First-principles data

1. La<sub>8</sub>Mg<sub>2</sub>P<sub>3</sub>S<sub>6</sub> (R-3m, rhombohedral): r2SCAN+rVV10 total magnetic moment per atom 0.0 μ_B/atom
2. AgZn<sub>2</sub>InSe<sub>4</sub> (Pmn2<sub>1</sub>, orthorhombic): r²SCAN total magnetic moment per atom 0.0 μ_B/atom
3. YMg<sub>2</sub>SbO<sub>6</sub> (C2/m, monoclinic): r²SCAN total magnetic moment per atom 0.0 μ_B/atom
4. ScRh<sub>2</sub>In (I4/mmm, tetragonal): r²SCAN total magnetic moment per atom 0.0 μ_B/atom
5. ScW2B4 (Immm): PBEsol total magnetic moment per atom 0.0 μ_B/atom
6. Hg<sub>3</sub>Te<sub>2</sub>I<sub>2</sub> (C2, monoclinic): r2SCAN+rVV10 total magnetic moment per atom 0.0 μ_B/atom
7. Sr<sub>6</sub>Mn<sub>5</sub>O<sub>16</sub> (Cmce, orthorhombic): r2SCAN+U total magnetic moment per atom 0.0 μ_B/atom
8. KTiPtAuSb<sub>2</sub> (R3m, rhombohedral): r²SCAN total magnetic moment per atom 0.0 μ_B/atom
9. K<sub>2</sub>LiVO<sub>4</sub> (P2<sub>1</sub>, monoclinic): r²SCAN total magnetic moment per atom 0.0 μ_B/atom
10. Ag<sub>2</sub>HgThTi<sub>4</sub>O<sub>12</sub> (Immm, orthorhombic): r2SCANh total magnetic moment per atom 0.0 μ_B/atom
11. Mg2AlSiB4 (P-6m2): r²SCAN total magnetic moment per atom 0.0 μ_B/atom
12. barium pyrocarbonate (C2/c, monoclinic): HSE06 total magnetic moment per atom 0.0 μ_B/atom